Computed values

We ran vdW-DF2 on a neutral Sb antisite on the Pd site in LaPdNiSb2 (P4/nmm) (periodic cell with 30 atoms) and found that its density of electronic states g(E) within roughly 0.4 eV on either side of the Fermi level is 0.449 states/eV per atom.